Simulation summary

Ge-Ge bond oxidation by aqueous peracetic acid (Ge cluster model Ge(GeH3)(OH)2-GeH3), multistep oxidation in 1 M etchant with 3 extra explicit solvent waters | ωB97M-V/C-PCM//B3LYP-D4 (remark: this method missed its lab check) | Gibbs energy of the reactant complex relative to the separated reactants (25 °C) 24.4 kJ/mol | Gibbs energy of the first transition state relative to the separated reactants (Ge-O forms and 2 H transfers, 25 °C) 85.4 kJ/mol | Gibbs energy of the intermediate relative to the separated reactants (adduct, 25 °C) 69.4 kJ/mol | Gibbs energy of the second transition state relative to the separated reactants (Ge-O forms, Ge-Ge breaks and O-O breaks, 25 °C) 121.8 kJ/mol | Gibbs energy of the product complex relative to the separated reactants (25 °C) -357.4 kJ/mol
InCu4Mg (F-43m), r2SCAN-relaxed structure | r²SCAN + spin-orbit coupling | ballistic conductance per area (across the (001) plane) 0.840 ×10¹⁵ S/m² | ballistic conductance per area (across the (110) plane) 0.884 ×10¹⁵ S/m² | ballistic conductance per area (across the (111) plane) 0.847 ×10¹⁵ S/m²
amorphous gallium zinc oxide with an atomic Ga:Zn ratio of 5:1, Ga atom (bonded to 5 O; 2.69 Å from the defect) at interstitial H (charge -1; as H on metal; nearest metals Ga at 1.7 Å, Ga at 2.0 Å, Ga at 2.2 Å, Ga at 2.7 Å and Ga at 2.9 Å) | r²SCAN (remark: such values missed their lab check; a learned potential made the glass; usually not the lowest form at this charge) | quadrupole coupling C_Q of ⁷¹Ga 22.6 MHz | field-gradient asymmetry η 0.04
the fcc Rh(111) / Si-terminated fluorite NiSi2(111) junction, listed from the bottom up, matched at 13:7 surface cells, strained by up to 2%, each crystal's close-packed rows turned from the last one's by 5° | r²SCAN (remark: an idealized interface) | net Bader charge per area of the lower Rh -5.1 e/nm² | net Bader charge per area of the upper NiSi2 5.1 e/nm²
InGaZnO4 (amorphous, low density, 4.75 g/cm³), Ga atom (bonded to 4 O; 3.65 Å from the defect) at interstitial H (charge -1; as H on metal; nearest metals In at 1.8 Å, Ga at 2.7 Å, Zn at 2.8 Å, Ga at 3.1 Å and In at 3.3 Å) | r²SCAN (remark: not checked against measurements; a learned potential made the glass; usually not the lowest form at this charge; without the cell's charged background, about 0.2 eV higher per unit of positive charge; with the core hole its sign may differ) | initial-state Ga 1s binding-energy shift (relative to its element's mean in the defect-free film) 0.14 eV | initial-state Ga 1s binding-energy shift (relative to the same atom without the defect) 0.04 eV
amorphous InGaZnO_x (In/Ga/Zn molar ratio 5/1/3), O atom (bonded to 2 In, 1 Ga and 1 Zn; 2.47 Å from the defect) at an O vacancy (charge 0; the missing O was bonded to 1 Ga and 2 Zn; nearest metals Ga at 1.6 Å, Zn at 1.7 Å, Zn at 1.7 Å, Zn at 3.0 Å and Zn at 3.2 Å) | r²SCAN (remark: such values missed their lab check; a learned potential made the glass) | quadrupole coupling C_Q of ¹⁷O -2.74 MHz | field-gradient asymmetry η 0.18
surface reaction TiCl4* + AlI2* → AlClI2* + TiCl3* on the Al-terminated γ-TiAl(110) surface | r²SCAN+rVV10//rev-vdW-DF2 (remark: the same calculation in rev-vdW-DF2 missed its lab check; the slab's lower magnetic state isn't used; further bonds break past the saddle) | activation barrier from the separately adsorbed reactants 0.52 eV
GaAs (gallium monoarsenide) (F-43m), ordered alloy with Sb substituting for 1 of 4 As atoms, neutral Ga4As3Sb supercell, space group P-43m, (111)[11-2] shear, all other stress components relaxed | r²SCAN (remark: not checked against measurements; earlier instabilities weren't tested) | ideal shear strength (first peak of the true stress) 5.44 GPa | engineering shear strain at the peak stress 28 % | change in the ideal shear strength from the pure host's -14.4 %
gas-phase ligand-exchange reaction BCl3 + SiH(CH3)3 → BHCl2 + SiCl(CH3)3 | ωB97X-D3(BJ) | B-H distance (new bond in the first product) 1.19 Å | B-H Mayer bond order (new bond in the first product) 0.98 | Hirshfeld charge on the B in the first product 0.16 e | Si-Cl distance (new bond in the second product) 2.08 Å | Si-Cl Mayer bond order (new bond in the second product) 1.09 | Hirshfeld charge on the Si in the second product 0.39 e
rutile cell of 8 TiO2 formula units in which zirconium replaces 3 of the titanium atoms, SG Cm, 1 SQS cell, unstressed, ideal-rutile axes a ≤ b | GGA-PBEsol (remark: not checked against measurements) | lattice constant a 4.701 Å | lattice constant b 4.707 Å | lattice constant c 3.055 Å | volume per formula unit 33.81 Å³ | largest deviation of a cell angle from 90° 0.2 degrees
gaseous ReOF4⁺, singlet, cation of: tetrafluorooxorhenium | ωB97X-D3(BJ) | Hirshfeld charge on the Re atom 1.24 e | Hirshfeld charge on the O atom -0.03 e | Hirshfeld charge on each F atom -0.05 e
gaseous Ta(tBu)F4⁻, doublet, anion of: (tert-butyl)tetrafluorotantalum | ωB97X-D3(BJ) | zero-point energy 3.484 eV
diamond cubic Si (Fd-3m), B on Si's site next to N on Si's site, charge -1, spin 1/2, about C3v symmetry, nucleus: Si with 4 Si at 2.36 to 2.39 Å, 8.16 Å from the atom with the most spin, mean of 6 alike | DD-PBE0 on HSE06 geometries (remark: sensitive to the k-mesh) | net spin on the atom (in its Voronoi cell) 0.002 electrons
bare rutile TiO2(110), reaction MoO2Cl2 → MoO2Cl* + Cl* (dissociative adsorption), 1.15 nm² cell | r²SCAN+rVV10 (remark: this method missed its lab check on barriers; no saddle was found; sensitive to the slab's thickness; the barrier from the intact adsorbed state is unknown) | activation barrier (from the start of the path) 0.00 eV
AlN(0001) with NH2 on three of every four top Al atoms and NH3 on the fourth, with adsorbed H2S, molecularly adsorbed at 1.00 per nm² | ωB97M-V//r²SCAN+rVV10 (remark: not checked against measurements; the slab has an unscreened polarization field) | adsorption energy (negative if bound) -0.23 eV
the aqueous equilibrium [Cu(H2O)4]⁺ + C2H8N2 ⇌ [Cu(C2H8N2)(H2O)]⁺ + 3 H2O, ligand, in any protonation state: ethylenediamine | LC-ωPBE-D3(BJ)/SMD//B3LYP-D4 with no outer waters (remark: the same calculation in ωB97M-V/SMD missed its lab check; the method's mean absolute error on like measurements is 8.8 log units) | log10 of the binding constant at 25 °C 14.7
reaction Ru(EtCp)(dmpd)* → Ru(CH3C(CH)CHC(CH2)CH3)(EtCp)* + H* on Ru(0001) precovered with 7.5 O per nm², 1.59 nm² cell, dmpd: 2,4-dimethylpentadienyl | harmonic transition-state theory on RPBE//rev-vdW-DF2 (remark: may be too fast, as any rise to the separated fragments isn't counted; the reactant is unbound in this method, so this means little) | log10 of the forward rate constant in s⁻¹ (200 °C) -0.9 | log10 of the forward rate constant in s⁻¹ (300 °C) 1.5 | log10 of the forward rate constant in s⁻¹ (400 °C) 3.3
reaction Ti(N(CH3)2)3(NH3)(Cp)* → Ti(N(CH3)2)3(Cp)* + NH3* on N/Ti-terminated TiN(100) | harmonic transition-state theory on optB88-vdW//rev-vdW-DF2 (remark: the same calculation in rev-vdW-DF2 missed its lab check on barriers; only an estimate, as no saddle converged) | log10 of the forward rate constant in s⁻¹ (200 °C) 9.9 | log10 of the forward rate constant in s⁻¹ (300 °C) 10.4 | log10 of the forward rate constant in s⁻¹ (400 °C) 10.8 | log10 of the backward rate constant in s⁻¹ (300 °C, per site at unit coverages) 7.1
AlEt3 adsorbed on β-Si3N4(0001) with 6.0 NH2 and 6.0 NH per nm², molecularly adsorbed at 0.67 per nm² | r²SCAN+rVV10 | shortest bond from adsorbate Al to surface N 2.02 Å | largest change in Al-C bond length on adsorption 0.038 Å
Zn-Zr co-doped wurtzite AlN with 8.33% Zn and 8.33% Zr on the cation sites, (0001) film, -1% biaxial strain, one Al40Zn4Zr4N48 SQS | DFT-LDA (remark: the same calculation in r2SCAN+rVV10 missed its lab check) | electromechanical coupling kt² 7.8 %
N on O's site in amorphous In-Ga-Zn oxide (In:Ga:Zn = 2:2:1), charge +1, as N bonded to an O, with O bonded to Zn at 1.96 Å, In at 2.20 Å, Ga at 2.31 Å, and N bonded to Ga at 1.94 Å, Ga at 2.00 Å, Zn at 2.08 Å | r²SCAN (remark: a learned potential made the glass) | O-N bond length 1.547 Å | highest harmonic wavenumber of the defect's atoms, with the host held 760 cm-1 | Bader charge of that O -0.91 e | Bader charge of that N -0.95 e
AlN:Ca,Hf (12.5 and 12.5 cat%, respectively), layered hexagonal structure with the layers fixed flat, no applied stress, one SQS realization with cell contents Al36Ca6Hf6N48 | r²SCAN+rVV10 | effective coordination number of N 4.2 | mean bond length of N 1.994 Å
the gas-phase dissociative ionization e⁻ + MoF5(NHtBu) → MoF4(NHtBu) + F⁺ + 2 e⁻ | B2GP-PLYP-D3(BJ)//ωB97X-D3(BJ) (remark: not checked against measurements) | thermochemical threshold energy at 0 K 20.72 eV
Sn2Li7 (Cmmm), at the r2SCAN equilibrium geometry, lattice constants ordered c < a < b | LAK | ballistic conductance per area (across the (111) plane) 0.207 ×10¹⁵ S/m²